Simulation summary

## C2HgN2S2 (space group P21/c)
HSE06+D3 results
lowest zone-center optical phonon frequency (negative if imaginary): 17.55 cm-1

## monoclinic ordered In0.25Ga0.25Al0.5P0.5Sb0.5 (space group P2, No. 3)
PET-OMat-S (machine-learned potential) results
lowest zone-center optical phonon frequency (negative if imaginary): 54.75 cm-1

## CdZn3Se3Te (space group P3m1)
PBEsol results
lowest zone-center optical phonon frequency (negative if imaginary): 32.49 cm-1
orientation-averaged phonon thermal conductivity at 300 K: 6.549 W m-1 K-1
κL perpendicular to c at 300 K: 7.058 W m-1 K-1
directionally averaged lattice thermal conductivity at 300 K without isotope scattering: 6.752 W m-1 K-1

## LaTi2Al4 (space group I4/mmm)
HSE06 results
lowest zone-center optical phonon frequency (negative if imaginary): 123.7 cm-1

## orthorhombic Pd9AlIn2 (space group Immm, No. 71)
PBEsol results
lowest zone-center optical phonon frequency (negative if imaginary): 65.29 cm-1

## rhombohedral YZnPO (space group R-3m, No. 166), +6.75% shear, axes [1-100] and [11-20]
PBEsol results
lowest zone-center optical phonon frequency (negative if imaginary): 83.50 cm-1

## monoclinic NaLiSrBr4 (space group Cm, No. 8)
r2SCAN results
lowest zone-center optical phonon frequency (negative if imaginary): 33.40 cm-1

## WZ GaAs, (11-20) in-plane biaxial strain of -1.5%
PBEsol results
lowest zone-center optical phonon frequency (negative if imaginary): 48.43 cm-1